## HoAuSb (F4̄3m, No. 216)
r2SCAN results
ΔE_f: -0.80 eV per atom